Simulation summary

We ran DFT-LDA on the (100) surface of PuOs2Si2 (I4/mmm) (8.2 Å film) (remark: doubtful: it includes the strain energy of another functional's geometry) and found that its surface energy is 2.62 J/m^2.
We ran r2SCAN meta-GGA on the SrMg4 (110) surface (I4/m) (10.2 Å thick layer) and found that its surface energy is 0.69 J/m^2.